Calculated properties

With HSE06+D3(BJ), we obtain for a W vacancy near the interface of amorphous HfO2 on monolayer WS2 (3.1 Å into the monolayer WS2 from interface 2, at a site bonded to 6 S) (remark: one site in one model; a metastable level; not converged with the cell's size; this method missed its lab check) a (+2/0) charge transition level above the VBM of monolayer WS2 of 0.67 eV.